Simulation summary

With DFT-PBEsol, we obtain for In4AlN2Sb3 (R3m) a theoretical energy gap of 0.00 eV.

With DFT (LDA), we obtain for α-Sn2P2O7 (-1.5% biaxial strain parallel to (001), zero out-of-plane strain) a theoretical energy gap of 3.02 eV.